First-principles data

[DFT-r2SCAN] Cr3N2 (I4/mmm, No. 139): mean interband ε2 from 800 to 2500 nm = 25
[DFT-r2SCAN] AuFe2V2 (P4/mbm, No. 127): mean interband ε2 from 800 to 2500 nm = 52
[DFT-r2SCAN] Al10Ir2Sr (Cmcm, No. 63): mean interband ε2 from 800 to 2500 nm = 35
[DFT-r2SCAN] CuPtFe2 (Cmmm, No. 65): mean interband ε2 from 800 to 2500 nm = 28